Simulation summary

We ran r²SCAN on AgSi$_{4}$Zr$_{4}$ (C2/m, No. 12) and found that its DOS(E$_{F}$) is 0.37 per eV per atom.

We ran r²SCAN on CaZn2Al2 (I4/mmm) and found that its DOS(E$_{F}$) is 0.34 per eV per atom.

When LiPtTh (P4/nmm, No. 129) is calculated with r²SCAN, the DOS(E$_{F}$) is 0.39 per eV per atom.

We ran r²SCAN on Ca2PdAuN (P4/mmm) and found that its DOS(E$_{F}$) is 0.34 per eV per atom.

We ran r²SCAN on AgAu$_{3}$Pd$_{3}$ (P6$_{3}$/m, No. 176) and found that its DOS(E$_{F}$) is 0.35 per eV per atom.

When Ni2HfAl (P63/mmc) is calculated with r²SCAN, the DOS(E$_{F}$) is 0.61 per eV per atom.

We ran r²SCAN on Al$_{3}$GeV$_{12}$ (Pmmm, No. 47) and found that its DOS(E$_{F}$) is 1.06 per eV per atom.

When BaPt3In2 (P6/mmm) is calculated with r²SCAN, the DOS(E$_{F}$) is 0.28 per eV per atom.

We ran r²SCAN on Ag$_{2}$S$_{6}$ScTi$_{2}$ (P-31m, No. 162) and found that its DOS(E$_{F}$) is 0.45 per eV per atom.

When La$_{4}$Y$_{5}$ (I4/mmm, No. 139) is calculated with r²SCAN, the DOS(E$_{F}$) is 0.91 per eV per atom.

When Bi$_{2}$PPd$_{8}$ (Immm, No. 71) is calculated with r²SCAN, the DOS(E$_{F}$) is 0.37 per eV per atom.

We ran r²SCAN on Fe$_{3}$Pd$_{4}$Rh (Pmma, No. 51) and found that its DOS(E$_{F}$) is 0.56 per eV per atom.

We ran r²SCAN on CuSe2 (P63/mmc) and found that its DOS(E$_{F}$) is 0.48 per eV per atom.

We ran r²SCAN on AgIn$_{2}$Mg$_{5}$Pt$_{2}$ (P4/mbm, No. 127) and found that its DOS(E$_{F}$) is 0.35 per eV per atom.

We ran r²SCAN+rVV10 on Nb$_{4}$Pd$_{3}$Se$_{12}$ (C2/m, No. 12) and found that its DOS(E$_{F}$) is 0.33 per eV per atom.

When Ni3Sb5Te (P2/m) is calculated with r²SCAN, the DOS(E$_{F}$) is 0.40 per eV per atom.

We ran r²SCAN on RbAu3Ga2 (Pnma) and found that its DOS(E$_{F}$) is 0.28 per eV per atom.

We ran r²SCAN on AlHfIrRh (F-43m, No. 216) and found that its DOS(E$_{F}$) is 0.65 per eV per atom.

We ran r²SCAN on NiSc$_{5}$Te$_{2}$ (Pbam, No. 55) and found that its DOS(E$_{F}$) is 0.83 per eV per atom.

When Sr3In3Ga8 (Immm) is calculated with r²SCAN, the DOS(E$_{F}$) is 0.31 per eV per atom.

We ran r²SCAN on SrCo4As12 (Im-3) and found that its DOS(E$_{F}$) is 0.33 per eV per atom.

We ran r²SCAN on ordered W$_{0.5}$Mo$_{0.5}$Rh$_{2}$ (C2/m, No. 12) and found that its DOS(E$_{F}$) is 1.01 per eV per atom.

We ran r²SCAN+rVV10 on K$_{3}$La$_{2}$PaSe$_{6}$ (C2/m, No. 12) and found that its DOS(E$_{F}$) is 0.48 per eV per atom.

When Fe$_{7}$Ta$_{2}$ (Fmmm, No. 69) is calculated with r²SCAN, the DOS(E$_{F}$) is 0.49 per eV per atom.

We ran r²SCAN on Mo$_{3}$Nb$_{2}$V$_{4}$ (C2/m, No. 12) and found that its DOS(E$_{F}$) is 1.00 per eV per atom.

When iridium ditelluride (C2/m, No. 12) is calculated with r²SCAN, the DOS(E$_{F}$) is 0.17 per eV per atom.

We ran r²SCAN on D03 Fe$_{3}$Ga and found that its DOS(E$_{F}$) is 1.19 per eV per atom.

We ran r²SCAN on InPt$_{4}$Sn$_{3}$Y$_{2}$ (P-4m2, No. 115) and found that its DOS(E$_{F}$) is 0.48 per eV per atom.

When Nowotny chimney-ladder Ge$_{22}$Rh$_{17}$ is calculated with r²SCAN, the DOS(E$_{F}$) is 0.39 per eV per atom.

When gamma-H$_{3}$NiZr is calculated with r²SCAN, the DOS(E$_{F}$) is 0.25 per eV per atom.

When Ca$_{2}$Co$_{2}$Ni$_{15}$ (R-3m, No. 166) is calculated with r²SCAN, the DOS(E$_{F}$) is 0.91 per eV per atom.

We ran r²SCAN on AlHf$_{4}$P (I422, No. 97) and found that its DOS(E$_{F}$) is 0.34 per eV per atom.